DFT results

Q: What does DFT (r2SCAN) give for Mo2GaC MAX phase in P63/mmc?
A: The heat of formation is -0.2 eV/atom.

Q: What does rVV10 give for MoIrSi in Imma (remark: doubtful: it includes the strain energy of another functional's geometry)?
A: The heat of formation is -0.2 eV/atom.

Task: estimate the vdW-DF3-opt2 result for TiZrTaSe6 in P3m1.
Answer: heat of formation -1.1 eV/atom

Q: What does DFT (r2SCAN) give for ordered LiTa0.5Nb0.5O2 in P-3m1 (2/2 superlattice)?
A: The heat of formation is -2.6 eV/atom.

Q: What does r²SCAN+SOC give for HfNbMo2C4 in Cmmm?
A: The heat of formation is -0.4 eV/atom.

Q: What does DFT (PBEsol) give for Ti2ZrNi in P4/mmm?
A: The heat of formation is -0.2 eV/atom.

Q: What does DFT (LDA) give for In4Al3P6As in Cm (remark: doubtful: it includes the strain energy of another functional's geometry)?
A: The heat of formation is -0.4 eV/atom.

Task: estimate the vdW-DF3-opt1 result for K3InCl6 in R-3.
Answer: heat of formation -1.8 eV/atom

Task: estimate the MACE-MPA-0 (machine-learned potential) result for Ni3ZnAl2 in P4/mmm.
Answer: heat of formation -0.5 eV/atom

Q: What does MACE-MPA-0 (machine-learned potential) give for WAl3 in Pmm2?
A: The heat of formation is -0.1 eV/atom.

Q: What does PET-OMAD-S (machine-learned potential) give for CdSnSTe in Pmm2?
A: The heat of formation is -0.4 eV/atom.

Task: estimate the hybrid DFT (HSE06) result for NbRu5 in Cmmm.
Answer: heat of formation -0.1 eV/atom

Task: estimate the SevenNet-0 (machine-learned potential) result for Ba3HfTi2O9 in P-3m1.
Answer: heat of formation -3.2 eV/atom

Task: estimate the r²SCAN+D3(BJ)-ATM result for RbScC2O6 in R-3 (remark: doubtful: it includes the strain energy of another functional's geometry).
Answer: heat of formation -2.3 eV/atom

Task: estimate the hybrid DFT (HSE06) result for ordered Ge0.2Si0.8C in I-4m2 (remark: doubtful: it includes the strain energy of another functional's geometry).
Answer: heat of formation -0.2 eV/atom

Q: What does r²SCAN+D3(BJ) give for Li2TiI6 in R-3?
A: The heat of formation is -1.3 eV/atom.